First-principles data

1. adsorbate-free β-Ga2O3(010), reaction Ga(hfac)* + Hhfac(g) → Ga(hfac)2* + H* (on O) at a top Ga atom (originally bonded to 3 O), simulation cell with a 1.37 nm² cross-section parallel to the surface: HSE06-D3(BJ)//r2SCAN+rVV10 (remark: not checked against measurements; a state may be metastable; crowded by its periodic images; the surface is metastable, as it has a lower form) reaction energy of the ligand's uptake -2.13 eV
2. low-cristobalite SiO2(101) (single-silanol coverage: 4.9 nm⁻²), gain peak (mostly the O-H stretch of weakly hydrogen-bonded OH bonded to Si) in the infrared difference spectrum (after less before, reacting groups only, field normal to the surface, 20 cm-1 line width) of the step O-H* + Ru(EtCp)(dmpd) → O-Ru(dmpd)* + EtCpH (dmpd = 2,4-dimethylpentadienyl), cell covering 1.6 square nanometres: r2SCAN+rVV10 (remark: such values missed their lab check in r2SCAN+rVV10; the product may have lower forms) harmonic wavenumber 3414 cm-1
3. V_Al near the interfaces of Si3N4 on polar-terminated Al0.25Ga0.75N, 3.9 Å into the Al0.25Ga0.75N from interface 2 (N-face (000-1) Al0.25Ga0.75N against Si3N4), site bonded to 4 N: TASK (remark: one site in one model; the defect moves or rebonds away from this site; the same calculation in HSE06 missed its lab check) effective correlation energy U (charge +2) -0.67 eV, effective correlation energy U (charge +1) 0.62 eV
4. Hf(NEtMe)4 adsorbed on bare β-Si3N4(0001), coverage 0.67 × 10¹⁴ cm⁻², molecular state: r2SCAN+rVV10 (remark: partly dissociated, with a bond stretched by over 18%; the surface is metastable, as it has a lower form) net Bader charge on the adsorbate -0.28 e, vacuum level shift on adsorption -1.41 eV